First-principles data

hafnium cobalt boride (HfCo$_2$B$_2$) in I4/mmm; LDA (VWN); density of states within about 0.2 eV of the Fermi level 0.377 states/eV per atom
hafnium zirconium oxide (Hf$_3$ZrO) in Pm-3m; WC+SOC; density of states within about 0.2 eV of the Fermi level 0.727 states/eV per atom
Ru-Cu-Al compound RuCuAl in P4/nmm; vdW-DF-cx; density of states within about 0.2 eV of the Fermi level 0.749 states/eV per atom
ScRhPt2 in P4/mmm, -2% uniaxial strain along [100]; PBEsol; density of states within about 0.2 eV of the Fermi level 0.800 states/eV per atom; mean Fermi velocity 4.390 10⁵ m/s; energy relative to the unstrained cell 4.267 meV/atom; uniaxial stress, positive in tension -4.423 GPa
MAX-phase Hf$_2$SnN; LDA (VWN); density of states within about 0.2 eV of the Fermi level 0.390 states/eV per atom
Cu3Au-type TiPt$_3$; HSE06 (remark: doubtful); density of states within about 0.2 eV of the Fermi level 0.214 states/eV per atom
As1 Fe1 Ga2 S3 in Cm; AM05 (remark: not the ground state); density of states within about 0.2 eV of the Fermi level 0.586 states/eV per atom; spin polarisation near the Fermi level -36.06 %; largest spin moment on one atom 3.333 μB
Ti-Mn compound Ti$_4$Mn in I4/m, on the lattice of Ti4Mo; TASK; density of states within about 0.2 eV of the Fermi level 1.269 states/eV per atom
SrAuIn2Ge in I4mm, +1% uniaxial strain along [110]; OFR2; density of states within about 0.2 eV of the Fermi level 0.253 states/eV per atom; energy relative to the unstrained cell 0.747 meV/atom; uniaxial stress, positive in tension 0.740 GPa
tungsten germanide (W$_3$Ge) in P4/mmm, on the lattice of V3Ge; WC; density of states within about 0.2 eV of the Fermi level 0.660 states/eV per atom; mean Fermi velocity 5.384 10⁵ m/s
La2Al3Si in Pmm2; r²SCAN+D3(BJ) (remark: doubtful); density of states within about 0.2 eV of the Fermi level 0.343 states/eV per atom
C2 Ge2 Ta1 V3 in P3m1; HISS; density of states within about 0.2 eV of the Fermi level 0.282 states/eV per atom